DFT results

| compound | case | theory | remark | smallest La-to-F distance r$_{min}$ [angstrom] | mean per-bond change in bond vector at large distances from the dopants [angstrom] |
|---|---|---|---|---|---|
| a free-standing (001) film of 6 cation layers cut from monoclinic (P21/c) HfO2 | 2×1 cell, bare, doped with 1 La for Hf and 1 F for O per 53 Å² cell, dopants in the outermost cation layer | r2SCAN+rVV10 | not checked against measurements | 2.72 | 0.01 |